Computed values

Q: What does r²SCAN ΔSCF on r²SCAN+rVV10 geometries give for a surface Ga atom (bonded to 4 N; 0.8 Å below the surface's top heavy atom; one of 6 alike) of clean GaN(101̄0) surface (remark: its lab check passed, but had no case like this)?
A: The ΔEB(Ga 2p3/2) relative to the substrate line is -0.35 eV, the Ga 2p3/2 CLS in the initial-state approximation, relative to the substrate peak is -0.47 eV and the Ga 2p3/2 XPS shift due to final-state effects, measured from the substrate's own peak is 0.12 eV.

Task: estimate the r²SCAN ΔSCF on r²SCAN+rVV10 geometries result for a Ga atom (in C2H6Ga; bonded to 2 C, and to Si of the surface) of reacted GaMe3 (split into C2H6Ga (on Si) and CH3 (on Si)) on fluorine-passivated Si(100)-2×1 surface with a single F on every dimer atom (coverage 0.85 per nm²) (remark: not checked against measurements; other products may be lower).
Answer: Ga 2p3/2 BE shift vs. Ga with 3 C neighbors in gaseous Me3Ga -0.33 eV, initial-state part of the Ga 2p3/2 shift (relative to Ga bonded to 3 C in gaseous GaMe3) 1.67 eV and final-state (screening) part of the Ga 2p3/2 shift (relative to Ga bonded to 3 C in gaseous GaMe3) -2.00 eV

Task: estimate the PBEsol ΔSCF on r²SCAN+rVV10 geometries result for a Ga atom (bonded to 3 C, and to O of the surface) of intact adsorbed GaEt3 on non-crystalline InGaZnO₄ carrying 6.9 OH per nm² of surface (coverage 0.86 per nm²) (remark: not checked against measurements; one small patch, and a learned potential made the glass; the surface is metastable, as it has a lower form).
Answer: core-level Ga 2p3/2 binding-energy shift (relative to Ga bonded to 3 C in gaseous GaEt3) -2.03 eV

Task: estimate the r²SCAN ΔSCF on r²SCAN+rVV10 geometries result for a surface Ga atom (bonded to 3 O and F; 3.0 Å below the surface's top heavy atom; one of 4 alike) of fluorinated β-Ga2O3(010), with 2.9 terminal F and 8.7 bridging F per nm² (remark: its lab check passed, but had no case like this; the surface is metastable, as it has a lower form).
Answer: ΔEB(Ga 2p3/2) relative to the substrate line 0.35 eV, Ga 2p3/2 CLS in the initial-state approximation, relative to the substrate peak 0.22 eV and Ga 2p3/2 XPS shift due to final-state effects, measured from the substrate's own peak 0.13 eV

Task: estimate the PBEsol ΔSCF on r²SCAN+rVV10 geometries result for a surface Ga atom (bonded to 3 As, and to O of the adsorbate; 0.5 Å below the adsorbate-free surface's top heavy atom) beside intact adsorbed MeOH on clean GaAs(110) surface (coverage 0.74 per nm²) (remark: its lab check passed, but had no case like this).
Answer: ΔEB(Ga 2p3/2) relative to the substrate line 0.17 eV

Q: What does r²SCAN ΔSCF on r²SCAN+rVV10 geometries give for a Ga atom (in C2H6Ga; bonded to 2 C, and to O of the surface) of reacted GaMe3 (split into C2H6Ga (on O) and CH3 (on Si)) on dried amorphous SiO₂ surface with strained, exposed Si and a free OH density of 1.4 nm⁻² (coverage 0.69 per nm²) (remark: not checked against measurements; one small patch, and a learned potential made the glass; the surface is metastable, as it has a lower form; other products may be lower)?
A: The Ga 2p3/2 BE shift vs. Ga with 3 C neighbors in gaseous Me3Ga is 0.51 eV, the initial-state part of the Ga 2p3/2 shift (relative to Ga bonded to 3 C in gaseous GaMe3) is 1.07 eV and the final-state (screening) part of the Ga 2p3/2 shift (relative to Ga bonded to 3 C in gaseous GaMe3) is -0.56 eV.

Task: estimate the PBEsol ΔSCF on r²SCAN+rVV10 geometries result for a Ga atom (bonded to 3 C, and to O of the surface) of intact adsorbed GaMe3 on clean MgO(100) surface (coverage 0.71 per nm²) (remark: not checked against measurements).
Answer: Ga 2p3/2 BE shift vs. Ga with 3 C neighbors in gaseous Me3Ga -2.23 eV

Q: What does PBEsol ΔSCF on r²SCAN+rVV10 geometries give for a Ga atom (bonded to 3 C, and to N of the surface) of intact adsorbed GaEt3 on bare TiN(100) (coverage 0.86 per nm²) (remark: not checked against measurements; the hole is probably overscreened in this small cell)?
A: The core-level Ga 2p3/2 binding-energy shift (relative to Ga bonded to 3 C in gaseous GaEt3, after adding the adsorbate-free surface's work function) is -2.67 eV.

Task: estimate the r²SCAN ΔSCF on r²SCAN+rVV10 geometries result for a Ga atom (in C2H6Ga; bonded to 2 C, and to N of the surface) of the adsorbed product of the step N-H* + GaMe3 → N-GaMe2* + CH4 on β-Si₃N₄(0001) surface with 6.0 NH₂ and 6.0 NH groups per nm² (coverage 0.67 per nm²) (remark: not checked against measurements; the product may have lower forms).
Answer: Ga 2p3/2 BE shift vs. Ga with 3 C neighbors in gaseous Me3Ga -1.54 eV, initial-state part of the Ga 2p3/2 shift (relative to Ga bonded to 3 C in gaseous GaMe3) -0.38 eV and final-state (screening) part of the Ga 2p3/2 shift (relative to Ga bonded to 3 C in gaseous GaMe3) -1.16 eV

Q: What does PBEsol ΔSCF on r²SCAN+rVV10 geometries give for a Ga atom (bonded to 3 C, and to 2 Ru and Al of the surface) of intact adsorbed GaMe3 on bare RuAl(110) (coverage 1.00 per nm²) (remark: not checked against measurements; at best metastable, as a reacted form is lower)?
A: The core-level Ga 2p3/2 binding-energy shift (relative to Ga bonded to 3 C in gaseous GaMe3, after adding the adsorbate-free surface's work function) is -2.13 eV.

Task: estimate the HSE06 ΔSCF on r²SCAN+rVV10 geometries result for a Ga atom (bonded to 3 C, and to O of the surface) of intact adsorbed GaMe3 on hydroxyl-terminated α-Al₂O₃(0001) at a bridging OH coverage of 15.3 nm⁻² (coverage 0.73 per nm²) (remark: not checked against measurements).
Answer: Ga 2p3/2 BE shift vs. Ga with 3 C neighbors in gaseous Me3Ga -2.23 eV

Task: estimate the RPBE ΔSCF on r²SCAN+rVV10 geometries result for a Ga atom (in C4H10Ga; bonded to 2 C, and to 2 O of the surface) of reacted GaEt3 (split into C4H10Ga (on O) and C2H5 (on Mo)) on Mo(110) with one threefold-site O atom per two top-layer Mo atoms (2×1 periodicity) (coverage 0.89 per nm²) (remark: not checked against measurements; other products may be lower).
Answer: core-level Ga 2p3/2 binding-energy shift (relative to Ga bonded to 3 C in gaseous GaEt3, after adding the adsorbate-free surface's work function) -0.46 eV

Task: estimate the RPBE ΔSCF on r²SCAN+rVV10 geometries result for a Ga atom (bonded to 3 C, and to Ni and 2 Al of the surface) of intact adsorbed GaEt3 on bare NiAl(110) (coverage 1.08 per nm²) (remark: not checked against measurements; at best metastable, as a reacted form is lower).
Answer: core-level Ga 2p3/2 binding-energy shift (relative to Ga bonded to 3 C in gaseous GaEt3, after adding the adsorbate-free surface's work function) -2.02 eV

Task: estimate the r²SCAN ΔSCF on r²SCAN+rVV10 geometries result for a Ga atom (bonded to 3 C, and to O of the surface) of intact adsorbed GaEt3 on amorphous HfO2 with 6.7 OH per nm² (coverage 0.84 per nm²) (remark: not checked against measurements; one small patch, and a learned potential made the glass).
Answer: core-level Ga 2p3/2 binding-energy shift (relative to Ga bonded to 3 C in gaseous GaEt3) -2.47 eV, initial-state part of the Ga 2p3/2 shift (relative to Ga bonded to 3 C in gaseous GaEt3) -1.41 eV and final-state (screening) part of the Ga 2p3/2 shift (relative to Ga bonded to 3 C in gaseous GaEt3) -1.06 eV